First-principles data

formula & space group & system & method & remark & work function [eV] \\
\hline
fluorite-type PtIn$_2$ & - & (311)-oriented surface, 3.8 Å thin film & HSE06 & - & 3.74 \\
Ag$_2$AlTe$_3$ & Cc & (010)-oriented surface, 13.3 Å thin film & HISS & - & 6.12 \\
Y$_3$CuAl$_5$ & - & (10-10) film, with a thickness of about 12 Å, orientation given in the ordered crystal's own axes & optB86b-vdW+U+SOC & - & 3.54 \\
Pd2Cu2Sn & C2/m & (110) surface, 10.1 Å film & mBEEF & - & 4.42 \\
Ba3IrO7 & P4/mbm & (100) surface, 7.8 Å film & PBEsol & - & 4.68 \\
ordered CaGa$_{1.5}$Al$_{0.5}$ & - & (010) film, ~9 Å thick, indexed on the ordered crystal's axes, outermost Al replaced by Zn & PBEsol & - & 3.76 \\
BaZrPd$_2$Sb$_2$ & P$\bar{3}$m1 & (11$\bar{2}$0)-oriented surface, 9.1 Å thin film & WC & doubtful & 3.28 \\
ordered YGa$_{0.2}$Al$_{0.8}$ & P4/mmm & (110)-oriented surface, 7.5 Å thin film & HSE06 & - & 3.72 \\
YScAgCu & P4mm & (110)-oriented surface, 4.8 Å thin film & HSEsol & - & 3.41 \\
Y$_2$PtTe & R$\bar{3}$m & (11$\bar{2}$0)-oriented surface, 10.2 Å thin film & r2SCAN & - & 3.39 \\
Nb$_3$Si$_2$ & P4/mbm & (101)-oriented surface, 10.8 Å thin film & mBEEF & - & 3.88 \\
Y$_2$CoAg & P4/mmm & (110)-oriented surface, 9.5 Å thin film & PBEsol & - & 3.30 \\
YScGa & P4/nmm & (100)-oriented surface, 6.4 Å thin film & HSE06 & - & 3.11 \\
SrNiCuSi & R3m & (11$\bar{2}$0)-oriented surface, 10.1 Å thin film & LDA & - & 3.52 \\
Ba4Sr4Ca5 & I4/m & (101) surface, 16.5 Å film & SOGGA & - & 2.54 \\
Zr$_4$Sn$_2$CN & P$\bar{3}$m1 & (11$\bar{2}$0)-oriented surface, 5.0 Å thin film & HSE06 & - & 3.19 \\